Relaxed structures from a DFT study of the reaction SiH3* → SiH2* + H* (decomposition of an adsorbed fragment; the group's H moves to a surface Ge atom that is three or more bonds from its site, and its Si atom bonds to a surface Ge atom that is two bonds from its site) at the two atoms of one dimer (Ge-SiH3 and Ge-H) on otherwise clean Ge(001)-2×1, strained by +1.5% in its plane

They can include metastable forms and reference structures, such as a clean host or a free molecule. Learned potentials proposed many of the starting structures, and made any amorphous part.

A slab (Ge112H36Si), relaxed in r2SCAN+rVV10 with the first 64 atoms held:
149
Lattice="16.241 0 0 0 16.241 0 0 0 25" pbc="T T F"
H 2.03 0.848 6
H 6.09 0.848 6
H 10.151 0.848 6
H 14.211 0.848 6
H 2.03 3.212 6
H 6.09 3.212 6
H 10.151 3.212 6
H 14.211 3.212 6
H 2.03 4.908 6
H 6.09 4.908 6
H 10.151 4.908 6
H 14.211 4.908 6
H 2.03 7.272 6
H 6.09 7.272 6
H 10.151 7.272 6
H 14.211 7.272 6
H 2.03 8.969 6
H 6.09 8.969 6
H 10.151 8.969 6
H 14.211 8.969 6
H 2.03 11.333 6
H 6.09 11.333 6
H 10.151 11.333 6
H 14.211 11.333 6
H 2.03 13.029 6
H 6.09 13.029 6
H 10.151 13.029 6
H 14.211 13.029 6
H 2.03 15.393 6
H 6.09 15.393 6
H 10.151 15.393 6
H 14.211 15.393 6
Ge 2.03 2.03 6.987
Ge 6.09 2.03 6.987
Ge 10.151 2.03 6.987
Ge 14.211 2.03 6.987
Ge 2.03 6.09 6.987
Ge 6.09 6.09 6.987
Ge 10.151 6.09 6.987
Ge 14.211 6.09 6.987
Ge 2.03 10.151 6.987
Ge 6.09 10.151 6.987
Ge 10.151 10.151 6.987
Ge 14.211 10.151 6.987
Ge 2.03 14.211 6.987
Ge 6.09 14.211 6.987
Ge 10.151 14.211 6.987
Ge 14.211 14.211 6.987
Ge 0 2.03 8.387
Ge 4.06 2.03 8.387
Ge 8.12 2.03 8.387
Ge 12.181 2.03 8.387
Ge 0 6.09 8.387
Ge 4.06 6.09 8.387
Ge 8.12 6.09 8.387
Ge 12.181 6.09 8.387
Ge 0 10.151 8.387
Ge 4.06 10.151 8.387
Ge 8.12 10.151 8.387
Ge 12.181 10.151 8.387
Ge 0 14.211 8.387
Ge 4.06 14.211 8.387
Ge 8.12 14.211 8.387
Ge 12.181 14.211 8.387
Ge 4.08 0.001 9.791
Ge 8.064 0 9.784
Ge 16.174 0 9.78
Ge 4.116 4.054 9.768
Ge 8.118 4.062 9.792
Ge 12.225 4.071 9.798
Ge 16.23 4.056 9.776
Ge 4.071 8.12 9.778
Ge 8.072 8.12 9.774
Ge 12.213 8.121 9.778
Ge 16.18 8.121 9.774
Ge 4.113 12.187 9.766
Ge 8.115 12.178 9.787
Ge 12.233 12.172 9.791
Ge 16.232 12.186 9.773
Ge 12.193 16.238 9.787
Ge 1.992 0.003 11.078
Ge 10.121 0.009 11.092
Ge 2.066 4.057 11.076
Ge 10.169 4.072 11.146
Ge 1.995 8.118 11.079
Ge 10.133 8.101 11.074
Ge 2.064 12.186 11.077
Ge 10.175 12.158 11.127
Ge 6.107 4.026 11.248
Ge 6.106 12.212 11.243
Ge 6.073 0.015 11.288
Ge 14.181 0.008 11.28
Ge 14.245 4.043 11.257
Ge 6.07 8.112 11.252
Ge 14.195 8.114 11.278
Ge 14.247 12.201 11.257
Ge 2.028 6.088 12.45
Ge 2.03 10.153 12.442
Ge 2.03 2.031 12.454
Ge 10.126 2.017 12.484
Ge 10.221 6.151 12.51
Ge 10.233 10.081 12.478
Ge 2.031 14.213 12.451
Ge 10.163 14.21 12.467
Ge 6.034 10.174 12.648
Ge 14.189 2.033 12.733
Ge 6.057 6.06 12.66
Ge 14.214 6.058 12.694
Ge 14.239 10.182 12.685
Ge 6.09 14.218 12.727
Ge 14.213 14.217 12.724
Ge 6.124 2.034 12.758
Ge 8.15 10.202 13.945
Ge 0.086 1.907 14.035
Ge 3.973 2.159 14.036
Ge 3.968 5.95 14.032
Ge 8.168 5.962 13.964
Ge 12.128 5.959 14.047
Ge 0.088 6.206 14.025
Ge 0.1 10.032 14.027
Ge 12.143 10.232 14.024
Ge 3.957 10.283 14.033
Ge 3.963 14.094 14.04
Ge 0.096 14.34 14.041
Ge 8.262 1.983 14.071
Ge 12.071 2.201 14.063
Ge 12.09 14.119 14.054
Ge 8.214 14.393 14.054
Ge 3.065 0.01 14.81
Ge 11.178 0.042 14.812
Ge 0.991 4.056 14.809
Ge 3.08 8.113 14.791
Ge 0.997 12.186 14.808
Ge 9.199 12.277 14.813
Ge 8.55 8.091 15.048
Ge 9.006 4.027 15.272
Ge 12.23 8.105 15.255
Ge 0.663 0.006 15.623
Ge 8.785 0.047 15.623
Ge 3.396 4.055 15.627
Ge 0.669 8.116 15.604
Ge 3.402 12.188 15.627
Ge 11.581 12.16 15.584
Ge 11.56 4.09 15.684
H 13.464 8.128 16.191
H 8.28 4.103 16.634
Si 10.281 8.13 16.654
H 10.176 6.923 17.518
H 10.176 9.362 17.482

A slab (Ge112H36Si), relaxed in r2SCAN+rVV10 with the first 64 atoms held:
149
Lattice="16.241 0 0 0 16.241 0 0 0 25" pbc="T T F"
H 2.03 0.848 6
H 6.09 0.848 6
H 10.151 0.848 6
H 14.211 0.848 6
H 2.03 3.212 6
H 6.09 3.212 6
H 10.151 3.212 6
H 14.211 3.212 6
H 2.03 4.908 6
H 6.09 4.908 6
H 10.151 4.908 6
H 14.211 4.908 6
H 2.03 7.272 6
H 6.09 7.272 6
H 10.151 7.272 6
H 14.211 7.272 6
H 2.03 8.969 6
H 6.09 8.969 6
H 10.151 8.969 6
H 14.211 8.969 6
H 2.03 11.333 6
H 6.09 11.333 6
H 10.151 11.333 6
H 14.211 11.333 6
H 2.03 13.029 6
H 6.09 13.029 6
H 10.151 13.029 6
H 14.211 13.029 6
H 2.03 15.393 6
H 6.09 15.393 6
H 10.151 15.393 6
H 14.211 15.393 6
Ge 2.03 2.03 6.987
Ge 6.09 2.03 6.987
Ge 10.151 2.03 6.987
Ge 14.211 2.03 6.987
Ge 2.03 6.09 6.987
Ge 6.09 6.09 6.987
Ge 10.151 6.09 6.987
Ge 14.211 6.09 6.987
Ge 2.03 10.151 6.987
Ge 6.09 10.151 6.987
Ge 10.151 10.151 6.987
Ge 14.211 10.151 6.987
Ge 2.03 14.211 6.987
Ge 6.09 14.211 6.987
Ge 10.151 14.211 6.987
Ge 14.211 14.211 6.987
Ge 0 2.03 8.387
Ge 4.06 2.03 8.387
Ge 8.121 2.03 8.387
Ge 12.181 2.03 8.387
Ge 0 6.09 8.387
Ge 4.06 6.09 8.387
Ge 8.121 6.09 8.387
Ge 12.181 6.09 8.387
Ge 0 10.151 8.387
Ge 4.06 10.151 8.387
Ge 8.121 10.151 8.387
Ge 12.181 10.151 8.387
Ge 0 14.211 8.387
Ge 4.06 14.211 8.387
Ge 8.121 14.211 8.387
Ge 12.181 14.211 8.387
Ge 16.172 0 9.781
Ge 4.125 4.063 9.788
Ge 8.104 4.061 9.79
Ge 12.217 4.067 9.801
Ge 16.213 4.062 9.792
Ge 4.069 8.113 9.775
Ge 8.074 8.117 9.771
Ge 12.221 8.103 9.761
Ge 16.185 8.117 9.775
Ge 4.116 12.19 9.767
Ge 8.105 12.188 9.771
Ge 12.255 12.195 9.759
Ge 16.234 12.184 9.783
Ge 4.082 16.237 9.797
Ge 8.061 16.238 9.79
Ge 12.175 16.235 9.798
Ge 10.153 8.076 11.038
Ge 10.196 12.219 11.035
Ge 1.991 0.002 11.081
Ge 2.06 4.061 11.081
Ge 10.153 4.079 11.131
Ge 1.997 8.119 11.083
Ge 2.07 12.183 11.082
Ge 10.101 16.216 11.129
Ge 6.064 8.105 11.245
Ge 6.105 12.207 11.249
Ge 14.172 0.004 11.281
Ge 6.126 4.063 11.296
Ge 14.218 4.07 11.295
Ge 14.196 8.106 11.268
Ge 14.24 12.184 11.263
Ge 6.078 16.228 11.306
Ge 10.267 10.148 12.259
Ge 2.024 2.031 12.453
Ge 10.134 2.026 12.475
Ge 2.02 6.089 12.456
Ge 10.133 6.117 12.513
Ge 2.053 10.151 12.454
Ge 2.022 14.213 12.455
Ge 10.084 14.175 12.506
Ge 6.072 10.154 12.628
Ge 6.088 2.029 12.746
Ge 14.2 2.031 12.739
Ge 6.086 6.11 12.747
Ge 14.247 10.148 12.691
Ge 14.21 14.206 12.722
Ge 14.178 6.097 12.758
Ge 6.11 14.193 12.775
Ge 8.31 10.169 13.638
Ge 12.086 10.141 13.906
Ge 0.092 1.909 14.046
Ge 3.953 2.156 14.048
Ge 3.953 5.969 14.045
Ge 0.084 6.223 14.047
Ge 0.113 10.028 14.034
Ge 3.997 10.278 14.041
Ge 3.957 14.086 14.041
Ge 12.065 14.161 14.022
Ge 8.212 1.895 14.073
Ge 12.071 2.167 14.064
Ge 12.026 6.029 14.071
Ge 8.187 6.22 14.144
Ge 0.092 14.335 14.051
Ge 8.225 14.217 14.166
Ge 3.058 -0.002 14.818
Ge 0.987 4.068 14.817
Ge 3.074 8.13 14.811
Ge 1.003 12.181 14.815
Ge 11.123 0.032 14.85
Ge 9.153 4.048 14.871
Ge 11.427 8.159 15.191
Ge 8.933 8.405 15.24
Ge 8.86 11.965 15.231
Ge 11.361 12.1 15.199
Ge 0.656 0.004 15.634
Ge 3.389 4.064 15.633
Ge 11.539 4.088 15.631
Ge 0.672 8.129 15.629
Ge 3.407 12.182 15.629
Ge 8.751 16.218 15.666
H 11.927 8.26 16.645
H 11.921 12.071 16.633
H 6.733 10.147 16.813
Si 8.224 10.171 16.797
H 8.707 10.174 18.209
